Calculated properties

| crystal | space group | theory | result |
|---|---|---|---|
| IrPt3Sb8 | #148 | r²SCAN | V_zz at the Ir nucleus -6.20 ×10²¹ V/m²; asymmetry parameter of the electric field gradient at Ir 0.00; abs(C_Q) for Ir 122 MHz; highest-frequency Ir NQR line 61.2 MHz; V_zz at the Pt nucleus -5.14 ×10²¹ V/m²; asymmetry parameter of the electric field gradient at Pt 0.36 |
| FrAgAu2S2 | #12 | r²SCAN+rVV10 | V_zz at the Au nucleus -50.4 ×10²¹ V/m²; asymmetry parameter of the electric field gradient at Au 0.13 |
| Ba2Sr6RhPt | #225 | r²SCAN | V_zz at the Ba nucleus 0.00 ×10²¹ V/m²; V_zz at the Sr nucleus -8.51 ×10²¹ V/m²; asymmetry parameter of the electric field gradient at Sr 0.00; abs(C_Q) for Sr 62.8 MHz; highest-frequency Sr NQR line 10.5 MHz; V_zz at the Rh nucleus 0.00 ×10²¹ V/m² |
| Pd14AuIn | #38 | r²SCAN | V_zz at the Au nucleus 10.5 ×10²¹ V/m²; asymmetry parameter of the electric field gradient at Au 0.31; abs(C_Q) for Au 139 MHz; highest-frequency Au NQR line 70.7 MHz |
| Ni4Pd5Pt2 | #12 | r²SCAN | V_zz at the Pt nucleus 2.93 ×10²¹ V/m²; asymmetry parameter of the electric field gradient at Pt 0.77 |
| K3AuO3 | P21/c | r²SCAN | V_zz at the Au nucleus 22.1 ×10²¹ V/m²; asymmetry parameter of the electric field gradient at Au 0.36; abs(C_Q) for Au 292 MHz; highest-frequency Au NQR line 149 MHz |
| CeOs2B2 | #70 | r²SCAN | V_zz at the Os nucleus 35.5 ×10²¹ V/m²; asymmetry parameter of the electric field gradient at Os 0.44; abs(C_Q) for Os 738 MHz; highest-frequency Os NQR line 381 MHz |
| CaPdAu3 | #63 | r²SCAN | V_zz at the Pd nucleus -6.59 ×10²¹ V/m² |
| Li2NiAlO4 | #10 | r²SCAN+U | V_zz at the Al nucleus 0.62 ×10²¹ V/m²; asymmetry parameter of the electric field gradient at Al 0.29; abs(C_Q) for Al 2.21 MHz; highest-frequency Al NQR line 0.651 MHz |
| Pt2AuIn | #47 | r²SCAN | V_zz at the Pt nucleus 9.87 ×10²¹ V/m²; asymmetry parameter of the electric field gradient at Pt 0.70; V_zz at the Au nucleus 8.31 ×10²¹ V/m²; asymmetry parameter of the electric field gradient at Au 0.62; abs(C_Q) for Au 110 MHz; highest-frequency Au NQR line 58.3 MHz |
| Ag3AuIn3O8 | #2 | r²SCAN | V_zz at the Au nucleus 5.99 ×10²¹ V/m²; asymmetry parameter of the electric field gradient at Au 0.58; abs(C_Q) for Au 79.2 MHz; highest-frequency Au NQR line 41.8 MHz |
| Ag2HgPdCl6 | #2 | r²SCAN+rVV10 | V_zz at the Hg nucleus -46.7 ×10²¹ V/m²; asymmetry parameter of the electric field gradient at Hg 0.44; abs(C_Q) for Hg 437 MHz; highest-frequency Hg NQR line 225 MHz |
| Y2AuO2 | #139 | r²SCAN | V_zz at the Au nucleus 36.0 ×10²¹ V/m²; asymmetry parameter of the electric field gradient at Au 0.00; abs(C_Q) for Au 476 MHz; highest-frequency Au NQR line 238 MHz |
| Ba2AuIn | P21/m | r²SCAN | V_zz at the Au nucleus -42.1 ×10²¹ V/m²; asymmetry parameter of the electric field gradient at Au 0.22; abs(C_Q) for Au 557 MHz; highest-frequency Au NQR line 281 MHz |
| Cs6Au2IBr3 | #12 | r²SCAN+rVV10 | V_zz at the Au nucleus 0.77 ×10²¹ V/m²; asymmetry parameter of the electric field gradient at Au 0.79; abs(C_Q) for Au 10.2 MHz; highest-frequency Au NQR line 5.58 MHz |
| FePd2Pt | #123 | r²SCAN | V_zz at the Pt nucleus -2.21 ×10²¹ V/m²; asymmetry parameter of the electric field gradient at Pt 0.00 |
| La3Au2 | #127 | r²SCAN | V_zz at the Au nucleus 23.7 ×10²¹ V/m²; asymmetry parameter of the electric field gradient at Au 0.29; abs(C_Q) for Au 314 MHz; highest-frequency Au NQR line 159 MHz |
| BaSr3Ir | #36 | r²SCAN+rVV10 | V_zz at the Ba nucleus 3.30 ×10²¹ V/m²; asymmetry parameter of the electric field gradient at Ba 0.23; abs(C_Q) for Ba 18.9 MHz; highest-frequency Ba NQR line 9.51 MHz; V_zz at the Ir nucleus 12.1 ×10²¹ V/m²; asymmetry parameter of the electric field gradient at Ir 0.20 |
| Tb4MgIr | F-43m | r²SCAN | V_zz at the Ir nucleus 28.4 ×10²¹ V/m²; asymmetry parameter of the electric field gradient at Ir 0.00 |
| ZrAgAu | #11 | r²SCAN | V_zz at the Ag nucleus -0.45 ×10²¹ V/m²; asymmetry parameter of the electric field gradient at Ag 0.70 |
| Ni4Rh3Ir | C2/m | r²SCAN | V_zz at the Ir nucleus 0.46 ×10²¹ V/m²; asymmetry parameter of the electric field gradient at Ir 0.57; abs(C_Q) for Ir 9.04 MHz; highest-frequency Ir NQR line 4.76 MHz |
| Pd2PtGa | #127 | r²SCAN | V_zz at the Pt nucleus -11.8 ×10²¹ V/m²; asymmetry parameter of the electric field gradient at Pt 0.00 |
| Mg4Pd2PtAu | #166 | r²SCAN | V_zz at the Pt nucleus -1.14 ×10²¹ V/m²; asymmetry parameter of the electric field gradient at Pt 0.00 |
| ScNiPt2 | #123 | r²SCAN | V_zz at the Pt nucleus 12.2 ×10²¹ V/m²; asymmetry parameter of the electric field gradient at Pt 0.98 |